Computed values

When BaC2O4·2H2O (space group P21/c) is calculated with r2SCAN+rVV10, the number of electrons in occupied 2p states per O atom is 4.9 and the occupied O 2p band center relative to the valence band maximum is -3.19 eV.
We ran r2SCAN on LaHfTaO6 (space group P-31c) and found that its number of electrons in occupied 5d states per La atom is 1.0, its occupied La 5d band center relative to the valence band maximum is -2.49 eV, its number of electrons in occupied 4f states per La atom is 0.2, its occupied La 4f band center relative to the valence band maximum is -1.41 eV, its number of electrons in occupied 5d states per Hf atom is 1.7 and its occupied Hf 5d band center relative to the valence band maximum is -2.84 eV.
When Y6Sb3PSe2 (space group C2/m) is calculated with r2SCAN+rVV10, the number of electrons in occupied 4d states per Y atom is 2.0, the number of electrons in occupied 5s states per Sb atom is 1.5, the mean energy of the filled antimony 5s states measured from the Fermi level is -9.71 eV, the number of electrons in occupied 5p states per Sb atom is 3.9, the mean energy of the filled antimony 5p states measured from the Fermi level is -2.77 eV and the number of electrons in occupied 3p states per P atom is 4.0.
When La4MnSi3O13 (space group P63) is calculated with r2SCAN+U, the number of electrons in occupied 3p states per Si atom is 0.9, the occupied Si 3p band center relative to the valence band maximum is -4.37 eV, the number of electrons in occupied 2p states per O atom is 5.0 and the occupied O 2p band center relative to the valence band maximum is -2.67 eV.